* V_N defect in the interface region of HfO2 on GaN(0001), 1.5 Å into the GaN from interface 1, the Ga face, (0001), of GaN against HfO2, total charge +2, reaction: H in the N vacancy → the vacancy + H on a nearby anion: r2SCAN + harmonic transition-state theory (remark: one path at one site in one model; an end point may not be fully relaxed; the reactants have a lower arrangement; only H's modes are counted; no tunnelling; not checked against measurements) factor by which the forward reaction is faster with hydrogen than with deuterium at 125 °C 1.7, factor by which the forward reaction is faster with hydrogen than with deuterium at 400 °C 1.5
* regular (non-defect) O atom near the interface of an amorphous Al2O3 overlayer on SnO(001), 6.0 Å into the amorphous Al2O3 from interface 1, total charge +1, reaction: O-H → H on another O, sought towards the channel's middle: r2SCAN+rVV10 + harmonic transition-state theory (remark: one path at one site in one model; only H's modes are counted; no tunnelling; not checked against measurements) factor by which the forward reaction is faster with hydrogen than with deuterium at 125 °C 3.5, factor by which the forward reaction is faster with hydrogen than with deuterium at 400 °C 2.3
* regular near-interface Si-O bond for (100)-oriented orthorhombic Hf0.5Zr0.5O2 on amorphous SiO2, 0.1 Å into the amorphous SiO2 from interface 2, total charge 0, reaction: among the atoms of Si-O + H2, a step that breaks Si-O and H-H and forms Zr-O, Si-H and O-H: r2SCAN + harmonic transition-state theory (remark: one path at one site in one model; a more direct path may be much lower; only H's modes are counted, with one too many at the saddle; no tunnelling; not checked against measurements) factor by which the forward reaction is faster with hydrogen than with deuterium at 125 °C 0.8, factor by which the forward reaction is faster with hydrogen than with deuterium at 400 °C 1.1, H/D KIE for the reverse step at 125 °C 1.6, H/D KIE for the reverse step at 400 °C 1.3
* germanium dangling bond back-bonded to three oxygen atoms near the interface of GeO2 with Ge(001), 3.7 Å into the amorphous GeO2 from interface 2, total charge 0, reaction: Ge• + H2O → Ge-OH + H: r2SCAN + harmonic transition-state theory (remark: one path at one site in one model; the released atom ends up bonded, not free; the reactants have a lower arrangement; only H's modes are counted; no tunnelling; not checked against measurements) factor by which the forward reaction is faster with hydrogen than with deuterium at 125 °C 5.2, factor by which the forward reaction is faster with hydrogen than with deuterium at 400 °C 2.8
* an O vacancy near the interface of amorphous SiO2 on monolayer MoS2, 2.5 Å into the amorphous SiO2 from interface 1, total charge 0, reaction: Si-Si + HCl → Si-Cl + H-Si: r2SCAN+rVV10 + harmonic transition-state theory (remark: one path at one site in one model; only H's modes are counted; no tunnelling; not checked against measurements) factor by which the forward reaction is faster with hydrogen than with deuterium at 125 °C 2.4, factor by which the forward reaction is faster with hydrogen than with deuterium at 400 °C 1.9, H/D KIE for the reverse step at 125 °C 2.6, H/D KIE for the reverse step at 400 °C 1.9
* O dangling bond with a single Si back-bond near the SiO2/Si(110) interface, 5.7 Å into the amorphous SiO2 from interface 1, total charge 0, reaction: O-H → bare O + H on a nearby anion: r2SCAN + harmonic transition-state theory (remark: one path at one site in one model; only H's modes are counted; no tunnelling; not checked against measurements) factor by which the forward reaction is faster with hydrogen than with deuterium at 125 °C 3.0, factor by which the forward reaction is faster with hydrogen than with deuterium at 400 °C 2.2